Computed values

When AgTaO2(SeO3) (Pbcm, orthorhombic) is calculated with r2SCAN, the heat of formation is -1.7 eV per atom.
When C12H12FeN10O2 (P21/c) is calculated with r²SCAN+rVV10, the average net Bader charge per Fe atom is 1.33 e, the average net Bader charge per C atom is 0.34 e, the average net Bader charge per O atom is -1.23 e, the average net Bader charge per N atom is -0.62 e and the average net Bader charge per H atom is 0.28 e.
We ran HSE06 on K2Na3TlBr6 (C2/m, monoclinic) and found that its theoretical band-gap energy is 4.3 eV.
We ran r2SCAN on PdAu2Zn (I4/mmm, tetragonal) and found that its G is 26.0 GPa, its elastic modulus is 73.7 GPa, its Poisson ratio is 0.42, its density is 14.7 g/cm3, its modulus of hydrostatic compression is 149 GPa and its universal anisotropic index is 1.6.
When Rb2CuF6 (I4/mmm, tetragonal) is calculated with r²SCAN + SOC, the MCA constant is -0.22 MJ/m³ and the magnetocrystalline anisotropy (MCA) is -0.21 meV per magnetic atom.
We ran r2SCAN on SrPtZn4 (P-6m2, hexagonal) and found that its G is 27.8 GPa, its elastic modulus is 74.8 GPa, its Poisson ratio is 0.35, its density is 8.23 g/cm3, its modulus of hydrostatic compression is 79.3 GPa and its universal anisotropic index is 0.38.
We ran HSE06 on NiRh2Pt (I-4m2, tetragonal) and found that its theoretical band-gap energy is 0.0 eV.
When Ba3Zn2P4 (C2/m, monoclinic) is calculated with HSE06, the theoretical band-gap energy is 0.2 eV.
We ran r²SCAN+U on Li2AgCrCl6 (R3, rhombohedral) and found that its m_e* (DOS) is 5.1 m_e, its effective density of states for electrons at T = 300 K is 2.9e+20 cm⁻³, its energy difference from the first conduction band to the next with the same spin is 0.11 eV, its energy offset to the CBM of the other spin channel is 1.18 eV, its valence-band hole effective mass is 5.7 m_e and its hole density-of-states effective mass is 7.7 m_e.
When TaNi2Pt6 (C2/m) is calculated with r2SCAN, the bulk modulus K is 257 GPa.
We ran r2SCAN on CaY3Rh4 (P4/mmm, tetragonal) and found that its average Bader volume of Ca is 12.3 Å^3, its average Bader volume of Y is 14.6 Å^3 and its average Bader volume of Rh is 25.6 Å^3.
We ran HSE06 on Y2Te5 (Cmcm, orthorhombic) and found that its bandgap calculated with spin–orbit coupling (SOC) is 0.00 eV.
We ran r2SCAN on Sr4AgF10 (R-3m, rhombohedral) and found that its effective density of states for holes at T = 300 K is 2.6e+20 cm⁻³, its energy separation to the next valence band of the same spin is 0.00 eV and its E_VBM − E_VBM(opposite spin) is 0.38 eV.
We ran r2SCAN on ScNiZn5 (P4/mmm, tetragonal) and found that its average net Bader charge per Sc atom is 1.49 e, its average net Bader charge per Ni atom is -0.59 e and its average net Bader charge per Zn atom is -0.18 e.
We ran r²SCAN+rVV10 on AgScI4 (P2/m, monoclinic) and found that its average net Bader charge per Ag atom is 0.39 e, its average net Bader charge per Sc atom is 1.81 e and its average net Bader charge per I atom is -0.55 e.
We ran r2SCAN on Mg4Pd5Al (P4/mmm) and found that its heat of formation is -0.8 eV per atom.
When CuSnF5 (C2/c, monoclinic) is calculated with r²SCAN + SOC, the spin splitting of the valence band is 0.00 meV, the spin-splitting parameter α of the valence band is 0.00 eV Å, the spin splitting Δ_CB is 0.00 meV and the spin-splitting coefficient α for conduction electrons is 0.00 eV Å.
We ran r²SCAN+rVV10 on RbLaCdCl6 (P-31c) and found that its energy separation ΔE to the next valence band is 0.00 eV.
We ran r2SCAN on LiTlCdO3 (P2_1/m, monoclinic) and found that its electron band mass is 0.25 m_e.
When Sc4TcTl3 (P4/mmm, tetragonal) is calculated with r2SCAN, the average net Bader charge per Sc atom is 1.40 e, the average net Bader charge per Tc atom is -1.73 e and the average net Bader charge per Tl atom is -1.29 e.
When Y3Ag4Al4 (Immm, orthorhombic) is calculated with r2SCAN, the intensity reflection coefficient at 450 nm is 36 %, the intensity reflection coefficient at 550 nm is 47 %, the intensity reflection coefficient at 633 nm is 55 % and the intensity reflection coefficient at 650 nm is 57 %.
We ran HSE06 on Ba3CaPdO6 (R-3c, rhombohedral) and found that its theoretical band-gap energy is 3.5 eV.
We ran r²SCAN+rVV10 on YSbTe (I4/mmm) and found that its unscreened Drude ħω_p is 4.09 eV, its lowest principal unscreened plasma frequency is 0.82 eV, its lowest plasmon excitation energy is 16.00 eV, its solar absorptivity of the opaque material is 51 %, its light transmittance τ_v of a 10 nm layer is 47 % and its width of the photon-energy range with hyperbolic dispersion is 0.65 eV.
When C19H38O7 (P1, triclinic) is calculated with r²SCAN + SOC, the r2SCAN E_g w/ SOC is 5.21 eV.